Computed values

crystal; space group; system; method; surface energy σ [J/m^2]
GdYCu2O4; P-3m1, trigonal; (10-11) surface plane; DFT-r2SCAN; 1.08
Sc3B4O; P63/mmc, hexagonal; (10-15) surface plane; DFT-r2SCAN; 2.26
Li2Ti3Pt2AuIn3; I-4m2, tetragonal; (1 1 0) surface plane; DFT-r2SCAN; 1.72
Pb4Sn2VSbO13; P21, monoclinic; (1 1 0) surface plane; DFT-r2SCAN; 0.92
BeGeN2; Pna21, orthorhombic; (0 1 0) surface plane; r2SCAN+rVV10; 2.37
TiNb2; P-3m1, trigonal; (11-20) surface plane; r2SCAN+rVV10; 2.37
zinc-blende AlP; F-43m; (110) surface; r2SCAN+rVV10; 1.17
TaWSi4; P4/mmm, tetragonal; (1 0 2) surface plane; DFT-r2SCAN; 2.34